First-principles data

Q: What does r²SCAN give for a Ga atom (with a share of the trapped electrons; neighbours O at 1.84, 1.86 and 1.92 Å; nearest metal In at 2.59 Å; 2.91 Å from the defect) at an O vacancy holding one H (charge -1; as H on metal; the missing O was bonded to 3 Ga; nearest metals Ga at 1.8 Å, Ga at 2.0 Å, Ga at 2.3 Å, In at 2.8 Å and Ga at 2.9 Å) in amorphous In-Ga-Zn-O (In:Ga:Zn = 1:4:1) (remark: such values missed their lab check; a learned potential made the glass; metals trap two of the electrons, and in HSE06 such forms are almost never as stable as charge +1; includes a lasting rearrangement of the glass)?
A: The C_Q (e²qQ/h) of ⁷¹Ga is -13.3 MHz and the EFG tensor asymmetry is 0.44.

Task: estimate the r²SCAN result for Ta_Nb at the (112) CTB in cubic Nb (niobium) [Im-3m] (after a lateral shift from the ideal structure).
Answer: QTAIM charge of Ta in the site adjacent to the fault plane -0.19 e, nearest-neighbor distance of Ta on the site nearest the fault plane 2.812 Å, Bader charge on Ta in the bulk-like region far from the fault -0.20 e, shortest bond length of Ta in the bulk-like region away from the fault 2.867 Å and relaxation volume at a bulk-like site far from the fault plane 0.0 Å³